Simulation summary

At the r2SCAN meta-GGA level, Ni3Sn in P63/mmc shows a density of 9.77 g/cm³, an energy above competing phases of 8 meV/atom, a cohesive energy of 4.43 eV/atom and a states at Fermi level of 0.51 per eV per atom.

According to r2SCAN meta-GGA, La3Mn2N6 in I4/mmm has a density of 6.75 g/cm³, an energy above competing phases of 36 meV/atom, a cohesive energy of 5.39 eV/atom and a states at Fermi level of 0.35 per eV per atom.

At the r2SCAN meta-GGA level, beta1-AlCu3 shows a density of 7.48 g/cm³, an energy above competing phases of 17 meV/atom, a cohesive energy of 4.00 eV/atom and a states at Fermi level of 0.26 per eV per atom.

At the r2SCAN+U level, O6SiV2 in C2/m, no. 12 shows a density of 3.55 g/cm³ and an energy above competing phases of 92 meV/atom.